Computed values

HSE06 on r2SCAN geometries run on a-InGaZnO4 at a low density of 5.53 g/cm³, O atom (bonded to 2 In, 1 Ga and 1 Zn; 3.24 Å from the defect) at interstitial H (charge -1; as a hydroxyl; nearest metals Zn at 2.5 Å, Zn at 2.5 Å, In at 2.6 Å, Ga at 2.7 Å and Ga at 2.9 Å) (remark: such values missed their lab check; a learned potential made the glass; metals trap two of the electrons, and in HSE06 such forms are almost never as stable as charge +1) finished: oxygen-17 quadrupolar coupling C_Q = 2.93 MHz